First-principles data

At the r2SCAN level, AgAu<sub>2</sub>Sc<sub>2</sub>InO<sub>6</sub> (No. 12) shows a calculated density of 7.87 g/cm^3, a decomposition energy (negative if stable) of 10 meV atom⁻¹ and a cohesive energy (E<sub>coh</sub>) of 5.15 eV per atom. According to r2SCAN+rVV10, SiC (R3m) has a calculated density of 3.23 g/cm^3, a decomposition energy (negative if stable) of -321 meV atom⁻¹ and a cohesive energy (E<sub>coh</sub>) of 6.58 eV per atom. In the lab, SiC (hexagonal, P63mc) shows a density of 3.2 g/cm³ (300 K). In the lab, SiC (phase not stated) shows a cohesive energy of 1230 kJ/mol (298 K, enthalpy of atomization at 25 C). At the r2SCAN level, a (311)-oriented surface of Mg<sub>2</sub>RhB<sub>6</sub> (No. 55) shows a surface energy per unit area of 2.1 J m-2. At the r2SCAN level, a (001)-oriented surface of Mn<sub>2</sub>P (No. 62) shows a surface energy per unit area of 1.7 J m-2. At the r2SCAN level, Pt<sub>3</sub>GaSi<sub>5</sub> (No. 31) shows a calculated density of 9.05 g/cm^3, a decomposition energy (negative if stable) of 104 meV atom⁻¹, a cohesive energy (E<sub>coh</sub>) of 5.21 eV per atom and a DOS at E<sub>F</sub> of 0.39 per eV per atom. According to r2SCAN, Zr<sub>5</sub>C<sub>4</sub> (No. 12) has a V/N of 15 Å³/atom. At the r2SCAN+U level, spessartine (Mn<sub>3</sub>Al<sub>2</sub>Si<sub>3</sub>O<sub>12</sub>) shows a calculated density of 4.19 g/cm^3 and a decomposition energy (negative if stable) of -19 meV atom⁻¹. In the lab, it shows a density of 4.2 g/cm³ (garnet (spessartite)). According to r2SCAN+U, La16Ni8O33 (P-4) has a shear modulus G of 68 GPa and an E of 174 GPa.